Calculated properties

We ran r2SCAN+rVV10 on the trigonal Al13AsP10S3(10-10) surface (P3) (remark: may be polar) and found that its surface energy is 1.15 J/m². When the (0001) surface of Pt3Te5Se (P31m) is calculated with r2SCAN+rVV10, the surface energy is 0.26 J/m². When the triclinic TlGa9(OH)10F20(001) surface (P-1) is calculated with r²SCAN, the surface energy is 0.73 J/m². When the monoclinic PbSnP4N8(011) surface (Pc) is calculated with r2SCAN+rVV10, the surface energy is 1.23 J/m². We ran r²SCAN on the cubic Ni2ZrAl(110) surface (Fm-3m) (spin polarization neglected) and found that its surface energy is 1.76 J/m². We ran r2SCAN+rVV10 on the tetragonal ordered Sn0.2Ge0.8(301) surface (I4_1/a) and found that its surface energy is 1.13 J/m². We ran r²SCAN on the (011) surface of GeSeCl2 (Pna21) and found that its surface energy is 0.03 J/m². We ran r²SCAN on the monoclinic NbCu2Au15In2(100) surface (Pm) and found that its surface energy is 0.86 J/m².